Calculated properties

a dielectric-dependent hybrid + spin-orbit coupling run on β-In0.5Ga1.5O3/β-Al0.5Ga1.5O3 on β-Al0.25In0.25Ga1.5O3(001) (remark: this method failed a lab check: barrier for holes) finished: hole barrier from the first layer into the second = -0.000504 eV
HSE06 + spin-orbit coupling run on In0.1875Ga0.8125Sb/In0.25Al0.625Ga0.125Sb on In0.125Al0.875Sb(001) finished: electron barrier from the first layer into the second = 0.690 eV, hole barrier from the first layer into the second = 0.264 eV, calculated first layer's gap = 0.327 eV, calculated second layer's gap = 1.28 eV
HSE06 + spin-orbit coupling run on In0.1875Ga0.8125As0.625P0.375/GaAs on GaAs(001) finished: electron barrier from the first layer into the second = -0.0229 eV, hole barrier from the first layer into the second = -0.134 eV, calculated first layer's gap = 1.46 eV, calculated second layer's gap = 1.30 eV
r2SCAN+rVV10 with HSE06 band edges run on cubic MgRh2O4(100) on orthorhombic barium indate (100) finished: valence offset (film less substrate) = 1.28 eV, conduction offset (film less substrate) = 2.22 eV
r2SCAN+rVV10 with HSE06 band edges run on cubic aluminum(111) on trigonal aluminum phosphate (0001) (remark: this method failed a lab check: a barrier's change between two metals on one substrate) finished: electron barrier = 3.28 eV, hole barrier = 4.56 eV
r2SCAN+rVV10 run on bilayer with gallium germanium telluride on top of indium monoselenide finished: binding energy = 12.1 meV/Å², spacing = 3.66 Å, interface dipole = -0.123 eV
r2SCAN+rVV10 run on cubic gallium phosphide (110) with a cubic sodium oxide (110) overlayer finished: work of separation = 1.60 J/m², shortest distance across = 1.96 Å, interface dipole = -3.54 eV
r2SCAN+rVV10 run on bilayer with W0.75Mo0.25S2 on top of platinum diselenide finished: binding energy = 15.9 meV/Å², spacing = 3.43 Å, interface dipole = 0.0223 eV